Computed values

TaNbW2Se8 (space group P-6m2), uniaxial [11-20] strain of -1.5%, laterally clamped | PBE+D3(BJ) | density of states within about 0.4 eV of the Fermi level 0.380 states/eV per atom | energy relative to the unstrained cell 2.766 meV/atom | uniaxial stress, positive in tension -2.752 GPa
tetragonal BaTiO3, under uniaxial strain of -1% in the [100] direction | PBEsol | calculated smallest direct gap 2.259 eV [lab value: unstrained BaTiO3 (tetragonal, P4mm): smallest direct gap = 3.13 eV (single crystal, 298 K, from k^2 extrapolation, optical absorption edge)]
Ga2TeS (space group Fmmm), under 4 GPa | PBEsol | lattice constant a 6.304 Å | lattice constant b 10.31 Å | lattice constant c 10.51 Å | density 5.820 g/cm³ | mean distance to the nearest neighbour 2.577 Å | mean distance from the Ga site to its first shell of neighbours 3.104 Å
LaScFe4 (space group F-43m), under uniaxial strain of +2% in the [001] direction | PBEsol | magnetic moment 1.14 μB/atom
Sn7ZnO8 (space group Pmm2), -1% isotropic strain within the (001) plane | r²SCAN+D3(BJ) | electron effective mass 0.42 m_e
Sb4SeTe5 (space group C2/m), uniaxial [100] strain of -1.5%, laterally clamped | PET-OMAD-S (machine-learned potential) | energy relative to the unstrained cell 0.989 meV/atom | uniaxial stress, positive in tension -0.719 GPa
CrGaS2I2, freestanding sheet | RPBE (remark: doubtful) | ionization potential 5.62 eV
NaLaZr2O6 (space group Imm2) | PBE | density 5.311 g/cm³ | mean distance to the nearest neighbour 2.159 Å | lattice constant a 5.850 Å | lattice constant b 8.147 Å | lattice constant c 5.777 Å | shortest distance from Zr to another atom 2.088 Å
Sr3NdV2O9 (space group P6_3/mmc) | PBE+U | lattice constant a 5.756 Å | lattice constant c 15.19 Å
MgZn2O3 (space group P-3m1), +1.5% isotropic strain within the (0001) plane | PBEsol | lattice constant a 3.057 Å | lattice constant c 7.265 Å | density 5.735 g/cm³ | mean distance to the nearest neighbour 2.133 Å | shortest distance from Zn to its first shell of neighbours 2.146 Å | longest distance from Zn to its first shell of neighbours 2.155 Å
CdZn2SSe2 (space group Cm), under uniaxial strain of +0.5% in the [100] direction | PBE | lattice constant a 13.63 Å | lattice constant b 4.062 Å | lattice constant c 5.790 Å | density 4.954 g/cm³ | mean distance to the nearest neighbour 2.443 Å | shortest distance from Cd to its first shell of neighbours 2.568 Å
LiLa4AuO8 (space group Cmmm) | r²SCAN0 | calculated band gap 3.59 eV